Computed values

According to r²SCAN+rVV10, a slab model of the orthorhombic Pca21 Hf0.5Zr0.5O2 (101) surface (free-standing, 10 cation layers) (Ps along c, interleaved Hf and Zr atomic layers, nothing adsorbed) (remark: not checked against measurements; includes the effect of the field from its faces' net charge; it may have no barrier to the lower form; only metastable) has an energy above the lowest structure found for this film of 61 meV per cation.